DFT results

| Formula | Space group | System | Method | Density of states within about 0.2 eV of the Fermi energy [states/eV per atom] |
|---|---|---|---|---|
| MgTiAu4 | No. 123 | (101) slab, 12.7 Å thin film | r²SCAN | 0.693 |
| Cu2SnTe3 | No. 44 | - | GGA-PBEsol | 0.152 |
| SrMgPdSi2 | No. 119 | (100) slab, 6.3 Å thin film | HSE06 | 0.315 |
| CsCl-type thorium monoantimonide | - | (110) slab, 10.8 Å thin film | r²SCAN | 0.847 |
| V6Mo | - | thin film exposing the (100) face, ~9 Å thick ({332} of the parent cubic lattice), outermost V replaced by Nb | GGA-PBEsol | 1.319 |
| Ti2NbSb | No. 123 | (110) slab, 12.2 Å thin film | GGA-PBEsol | 0.882 |
| Sc5PdNi4 | No. 123 | (110) slab, 4.5 Å thin film | r2SCAN+rVV10 | 0.759 |
| Pt2Sn5 | No. 166 | - | GGA-PBEsol | 0.377 |